Simulation summary

With r2SCAN on HSE06 geometries, we obtain for the (Mg_C + V_C) complex in C (Fd3̄m, no. 227) (charge +1, spin 3/2, about C2h symmetry, nucleus: C with 4 C at 1.54 to 1.56 Å, 4.46 Å from the atom with the most spin, mean of 8 alike) (remark: a state with opposed spins is lower; the ground state is unsure; in a test radical the isotropic part was over 25% off the all-electron value) an isotropic ¹³C hyperfine coupling constant of 6.03 MHz and a b(¹³C) (where A∥ = a + 2b) of 0.98 MHz.
Calculations on the (Al_Si + Cl_C) complex in 4H-SiC (P6₃mc, no. 186) (4H polytype, charge +1, spin 1/2, on the hexagonal site of C and the hexagonal site of Si, about Cs symmetry, nucleus: C with 4 Si at 1.86 to 1.90 Å, 4.37 Å from the atom with the most spin, mean of 2 alike) with HSE yield an isotropic ¹³C hyperfine coupling constant of 23.5 MHz, a b(¹³C) (where A∥ = a + 2b) of 1.10 MHz, a Voronoi atomic spin population ρ of 0.013 electrons, a l = 0 projected spin population in the atom's PAW sphere of 0.004 electrons and a p-orbital spin population in the atom's PAW sphere of 0.005 electrons.